{"compound": "Mg₂Sc₂O₅", "space_group": "P6₃/mmc, hexagonal", "method": "r²SCAN", "formation energy [eV per atom]": -3.37}